Compound & Space group & System & Functional & Remark & Result \\
\hline
Sr₄AlGa₃O₁₀ & Fmm2 & on the lattice of Ca4AlGa3O10 & r²SCAN & - & static k value 9.5 \\
AgTl₄AlSe₈ & P4̄2m & on the lattice of AgIn4AlSe8 & HSE & - & calculated band gap Eg 0.73 eV \\
TaVGa & Imma & - & PBEsol+DMFT & - & calculated band gap Eg 0.00 eV \\
MgGeN₂ & R3m & - & TPSS & - & cell volume per atom 12.0 Å^3/atom \\
ScGaAl2N4 & P2/m & - & MACE-MPA-0+D3(BJ) (machine-learned potential) & - & shear modulus (VRH average) 138.9 GPa; Hill Young's modulus EH 344.2 GPa; ν_VRH 0.239; polycrystalline longitudinal sound velocity 9.006 km s⁻¹; S-wave velocity of the polycrystalline material 5.273 km s⁻¹; θD from the mean sound velocity 826.6 K \\
RhCu₂Al₄ & I4/mmm & - & rSCAN & - & DOS within ~0.2 eV of EF 0.298 states/eV per atom \\
tetragonal YC₂ & - & -2% biaxial strain in the (001) plane & GGA-PBEsol & without LO-TO splitting & top zone-centre optical mode 1637 cm^-1 \\
γ′-Ni₄N & - & -1.2% biaxial strain in the (001) plane & DFT-LDA & - & magnetization M 0.27 Bohr magnetons per atom \\
HfTi₃Ga₂ & P3̄m1 & - & GGA-PBEsol & without LO-TO splitting & top zone-centre optical mode 280 cm^-1 \\
NbPd₆Ga & P4/mmm & - & MACE-MPA-0 (machine-learned potential) & - & shear modulus (VRH average) 79.57 GPa; Hill Young's modulus EH 207.8 GPa; C11 261.2 GPa; C12 140.0 GPa; C13 140.9 GPa; C33 242.2 GPa \\
LuCoBN & P4/nmm & on the lattice of YCoBN & GGA-PBEsol & - & room-temperature resistivity 14.4 μΩ·cm \\
Au2AgSn2 & P3m1 & - & GGA-PBEsol & - & compression modulus 84 GPa \\
Ge₇Sn & Cm & - & GGA-PBEsol & - & DOS within ~0.2 eV of EF 0.034 states/eV per atom \\
VPd7 & Fm-3m & - & PBEsol+DMFT & - & largest lasting magnetic moment of any d shell in the paramagnetic regime 1.576 μ_B; largest instantaneous d-shell magnetic moment 2.394 μ_B; effective mass enhancement 1.635 \\
Mg₃BN₃ & P4/mmm & at 15 GPa & DFT-LDA & without LO-TO splitting & top zone-centre optical mode 1843 cm^-1 \\
double perovskite Sr₂AlNbO₆ & - & +1.6% uniaxial strain along [110] & r²SCAN & without LO-TO splitting & top zone-centre optical mode 840 cm^-1 \\